Calculated properties

PET-MAD-S 1.6 (machine-learned potential) gives Se$_{\mathrm{Te}}$ (site 1 of 2) in Zn$_{4}$STe$_{3}$ (space group Amm2) (1 in every 12 substituted) a substitution energy of -0.5 eV. PBEsol+DMFT gives Co$_{2}$Pt (space group I4$_{1}$/amd) a largest lasting moment of a d shell in the paramagnet of 1.062 μB, a largest instantaneous moment of a d shell of 1.723 μB and a mass enhancement of the quasiparticles of 2.477. SOGGA gives the CsThS$_{2}$F (100) surface (space group P2$_{1}$/m) (t$_{film}$ = 7.9 Å) an electron affinity of 2.1 eV. DFT (PBEsol) predicts that Sn$_{2}$Ge$_{8}$S$_{2}$TeSe$_{7}$ (space group Pm) has a mean distance from Se to its 3 nearest neighbours of 2.678 Å and a mean distance from Te to its 3 nearest neighbours of 2.807 Å.